Simulation summary

When the (221) surface of BeSnAsP (space group Cc) is calculated with r2SCAN+rVV10, the surface energy is 1.08 J/m2.
We ran r2SCAN meta-GGA on the (20-1) surface of Ho2V2C3 (space group C2/m) and found that its surface energy is 1.97 J/m2.
We ran r2SCAN meta-GGA on the (310) CNb3Re2 surface (space group P4_132, #213) and found that its surface energy is 2.71 J/m2.
We ran r2SCAN meta-GGA on the (10-11) CGeNbV surface (space group P6_3mc, #186) and found that its surface energy is 2.09 J/m2.
When the (111) surface of TiTa3B4 (space group Pmm2) is calculated with r2SCAN meta-GGA, the surface energy is 3.35 J/m2.
We ran r2SCAN meta-GGA on the (112) NiPSc surface (space group Pnma, #62) (spin polarization neglected) and found that its surface energy is 1.72 J/m2.
We ran r2SCAN+rVV10 on the (100) cotunnite-type H2Sr surface (space group Pnma, #62) and found that its surface energy is 0.64 J/m2.
When the (110) surface of Hf2ZnSb3 (space group P-4m2) is calculated with r2SCAN meta-GGA, the surface energy is 1.00 J/m2.
When the (102) stannite CuGaS4Zn2 surface is calculated with r2SCAN meta-GGA, the surface energy is 0.59 J/m2.
We ran r2SCAN meta-GGA on the (10-1) CoCu3Y4 surface (space group Pm, #6) and found that its surface energy is 1.18 J/m2.
When the (001) surface of V2B (space group I4/m) is calculated with r2SCAN meta-GGA, the surface energy is 3.48 J/m2.
When the (10-11) O6Sc2Te surface (space group P321, #150) is calculated with r2SCAN meta-GGA, the surface energy is 1.38 J/m2.
We ran r2SCAN+rVV10 on the (11-20) surface of ZrGe2O6 (space group P-31m) and found that its surface energy is 1.65 J/m2.
We ran r2SCAN meta-GGA on the (10-11) Hf3O surface (space group R-3c, #167) and found that its surface energy is 2.24 J/m2.
We ran r2SCAN+rVV10 on the (20-21) surface of WC-type HfS (space group P-6m2) and found that its surface energy is 2.14 J/m2.
We ran r2SCAN meta-GGA on the (0001) surface of Rh6Sn4B (space group P63/mmc) and found that its surface energy is 1.46 J/m2.
When the (100) Be2Sb4SiSn surface (space group I-4, #82) is calculated with r2SCAN meta-GGA, the surface energy is 0.78 J/m2.
We ran r2SCAN meta-GGA on the (010) surface of PbZrO4 (space group P21212) and found that its surface energy is 1.26 J/m2.
When the (101) Ag2CdSnTe4 surface (space group I-4, #82) is calculated with r2SCAN meta-GGA, the surface energy is 0.26 J/m2.
When the (101) surface of Ca2La2In2N (space group I4/mmm) is calculated with r2SCAN meta-GGA (remark: perhaps lowered by a distortion), the surface energy is 0.42 J/m2.
We ran r2SCAN meta-GGA on the (20-21) surface of hexagonal Pd2Ge (space group P-62m) and found that its surface energy is 1.34 J/m2.
When the (101) surface of BaPtGaSn2 (space group I4mm) is calculated with r2SCAN meta-GGA, the surface energy is 0.80 J/m2.
We ran DFT (PBEsol) on the (10-12) surface of Sc3SeS2 (space group P63/mmc) and found that its surface energy is 0.96 J/m2.
We ran r2SCAN meta-GGA on the (111) Co2Mo3N surface (space group P4_132, #213) and found that its surface energy is 2.72 J/m2.
When the (11-23) Cd4Se3Te surface (space group R3m, #160) is calculated with r2SCAN+rVV10, the surface energy is 0.53 J/m2.
We ran r2SCAN meta-GGA on the (001) BiTi2 surface (space group I4/mmm, #139) and found that its surface energy is 0.44 J/m2.
When the (310) CaGa4O8Sr surface (space group Imm2, #44) is calculated with r2SCAN meta-GGA, the surface energy is 1.23 J/m2.
When the (0001) D019 Ir3W surface is calculated with r2SCAN meta-GGA, the surface energy is 2.78 J/m2.
We ran r2SCAN+rVV10 on the (032) surface of Pt7Cu5 (space group Pmm2) and found that its surface energy is 2.03 J/m2.
We ran r2SCAN meta-GGA on the (311) Ca6O8Sn surface (space group Fm-3m, #225) and found that its surface energy is 1.43 J/m2.
We ran r2SCAN meta-GGA on the (101) La3OZn surface (space group Imma, #74) and found that its surface energy is 0.88 J/m2.
We ran r2SCAN meta-GGA on the (100) clathrate-I Na4Si23 surface and found that its surface energy is 0.84 J/m2.